self-diffusion in bulk Cu
functional: DFT-PBEsol
remark: the same calculation in r2SCAN missed its lab check
Cu vacancy formation energy: 1.26 eV
energy required to form a Cu self-interstitial: 3.63 eV

Cu self-diffusion along the coincidence interface of Cu(111) with two sheets of 2H-MoS2, matched at 19:12 surface cells, rotated by 6.6°, MoS2 strained by -0.2% and -0.2%
functional: r2SCAN+rVV10
remark: the same calculation in r2SCAN missed its lab check; an idealized interface
Cu vacancy formation energy: 0.38 eV
energy required to form a Cu self-interstitial: 1.54 eV